RuCu4Al5 (space group P4/mmm)
functional: DFT (PBEsol)
bulk modulus: 145 GPa